Conduction electrons in monoclinic BaSi(AsO₄)₂ (C2/m, no. 12) was studied in r²SCAN + SOC, where its Seebeck coefficient S at room temperature and doping concentration 1e+18 cm⁻³ equals -400 μV/K, its Seebeck coefficient S at room temperature and doping concentration 1e+19 cm⁻³ equals -210 μV/K and its Seebeck coefficient S at room temperature and doping concentration 1e+20 cm⁻³ equals -67 μV/K.
Within HSE06 + SOC, conduction electrons in orthorhombic Li₂NiO₂ is found to have a Seebeck coefficient S at room temperature and doping concentration 1e+18 cm⁻³ of -637 μV/K, a Seebeck coefficient S at room temperature and doping concentration 1e+19 cm⁻³ of -439 μV/K, a Seebeck coefficient S at room temperature and doping concentration 1e+20 cm⁻³ of -246 μV/K and a Seebeck coefficient S at room temperature and doping concentration 1e+21 cm⁻³ of -90 μV/K.
Holes in tetragonal AgBiOS (P4/nmm, no. 129) was studied in HSE06 + SOC, where its Seebeck coefficient S at room temperature and doping concentration 1e+18 cm⁻³ equals 572 μV/K, its Seebeck coefficient S at room temperature and doping concentration 1e+19 cm⁻³ equals 375 μV/K, its Seebeck coefficient S at room temperature and doping concentration 1e+20 cm⁻³ equals 189 μV/K and its Seebeck coefficient S at room temperature and doping concentration 1e+21 cm⁻³ equals 65 μV/K.
Within HSE06 + SOC, holes in tetragonal Ca₃Ti₂O₇ (I4/mmm, no. 139) is found to have a Seebeck coefficient S at room temperature and doping concentration 1e+18 cm⁻³ of 610 μV/K, a Seebeck coefficient S at room temperature and doping concentration 1e+19 cm⁻³ of 412 μV/K, a Seebeck coefficient S at room temperature and doping concentration 1e+20 cm⁻³ of 217 μV/K and a Seebeck coefficient S at room temperature and doping concentration 1e+21 cm⁻³ of 65 μV/K.
Within r²SCAN + SOC, conduction electrons in tetragonal SrSbSe₂F (P4/nmm, no. 129) (remark: The undoped crystal's own electrons and holes change the coefficient by 10 μV/K or more up to 10¹⁹ per cm³ at 300 K, up to 10²⁰ at 600 K and up to 10²⁰ at 900 K, and the second set's often at heavier doping and lower temperature too. Those values, of which some even have their sign reversed, hang on the gap, and on giving electrons and holes the same relaxation time. r2SCAN usually makes a gap too narrow. HSE06 gives these bands a gap of 0.06 eV) is found to have a Seebeck coefficient S at room temperature and doping concentration 1e+18 cm⁻³ of 4 μV/K, a Seebeck coefficient S at room temperature and doping concentration 1e+19 cm⁻³ of -92 μV/K, a Seebeck coefficient S at room temperature and doping concentration 1e+20 cm⁻³ of -82 μV/K and a Seebeck coefficient S at room temperature and doping concentration 1e+21 cm⁻³ of -51 μV/K.
Within HSE06 + SOC, holes in tetragonal BaAl₂Si₂ (I4/mmm, no. 139) is found to have a Seebeck coefficient S at room temperature and doping concentration 1e+18 cm⁻³ of 4 μV/K, a Seebeck coefficient S at room temperature and doping concentration 1e+19 cm⁻³ of 4 μV/K, a Seebeck coefficient S at room temperature and doping concentration 1e+20 cm⁻³ of 5 μV/K and a Seebeck coefficient S at room temperature and doping concentration 1e+21 cm⁻³ of 3 μV/K.
Within r²SCAN + SOC, conduction electrons in hexagonal SrZnOTe (P6₃mc, no. 186) is found to have a Seebeck coefficient S at room temperature and doping concentration 1e+18 cm⁻³ of -304 μV/K, a Seebeck coefficient S at room temperature and doping concentration 1e+19 cm⁻³ of -128 μV/K, a Seebeck coefficient S at room temperature and doping concentration 1e+20 cm⁻³ of -48 μV/K and a Seebeck coefficient S at room temperature and doping concentration 1e+21 cm⁻³ of -59 μV/K.
Within r²SCAN + SOC, holes in calcite-type scandium borate (R-3c, no. 167) is found to have a Seebeck coefficient S at room temperature and doping concentration 1e+18 cm⁻³ of 771 μV/K, a Seebeck coefficient S at room temperature and doping concentration 1e+19 cm⁻³ of 573 μV/K, a Seebeck coefficient S at room temperature and doping concentration 1e+20 cm⁻³ of 376 μV/K and a Seebeck coefficient S at room temperature and doping concentration 1e+21 cm⁻³ of 189 μV/K.
Within HSE06 + SOC, holes in Na3Rh(NO2)6 (R-3m) is found to have a Seebeck coefficient S at room temperature and doping concentration 1e+18 cm⁻³ of 739 μV/K, a Seebeck coefficient S at room temperature and doping concentration 1e+19 cm⁻³ of 540 μV/K, a Seebeck coefficient S at room temperature and doping concentration 1e+20 cm⁻³ of 342 μV/K and a Seebeck coefficient S at room temperature and doping concentration 1e+21 cm⁻³ of 147 μV/K.
Within r²SCAN + SOC, holes in orthorhombic NaTaO3 (Pnma) is found to have a Seebeck coefficient S at room temperature and doping concentration 1e+18 cm⁻³ of 815 μV/K, a Seebeck coefficient S at room temperature and doping concentration 1e+19 cm⁻³ of 617 μV/K, a Seebeck coefficient S at room temperature and doping concentration 1e+20 cm⁻³ of 420 μV/K and a Seebeck coefficient S at room temperature and doping concentration 1e+21 cm⁻³ of 227 μV/K.
Within HSE06 + SOC, holes in inverse spinel magnesium indium oxide (Imma, no. 74) is found to have a Seebeck coefficient S at room temperature and doping concentration 1e+18 cm⁻³ of 717 μV/K, a Seebeck coefficient S at room temperature and doping concentration 1e+19 cm⁻³ of 520 μV/K, a Seebeck coefficient S at room temperature and doping concentration 1e+20 cm⁻³ of 336 μV/K and a Seebeck coefficient S at room temperature and doping concentration 1e+21 cm⁻³ of 195 μV/K.
Holes in orthorhombic ordered BaTe₀.₂Se₀.₈ (Immm, no. 71) was studied in HSE06 + SOC, where its Seebeck coefficient S at room temperature and doping concentration 1e+18 cm⁻³ equals 482 μV/K, its Seebeck coefficient S at room temperature and doping concentration 1e+19 cm⁻³ equals 292 μV/K, its Seebeck coefficient S at room temperature and doping concentration 1e+20 cm⁻³ equals 146 μV/K and its Seebeck coefficient S at room temperature and doping concentration 1e+21 cm⁻³ equals 55 μV/K.